Computed values

With r2SCAN meta-GGA, we obtain for K₂CaAu₃Bi₃ (P6₃/mcm) (treated as non-magnetic) a density of 7.91 g/cm^3, a cohesive energy of 2.76 eV atom⁻¹ and an electronic density of states at the Fermi level N(EF) of 0.966 per eV per atom. Calculations on Cu3FeF6 (P-31m) with r2SCAN+U yield a largest local moment of 4.03 Bohr magnetons, a magnetization of 0.00 T and a FM stabilisation energy against the most favourable competing order of -10 meV per magnetic atom. Calculations on Sc₃MgNi₂Si₄ (Cm) with r2SCAN meta-GGA yield a modulus of rigidity (G) of 61 GPa and a tensile modulus of 157 GPa. With r2SCAN+rVV10, we obtain for (NH₄)₂S₄ (C2) a magnetic moment per atom of 0.00 Bohr magnetons per atom.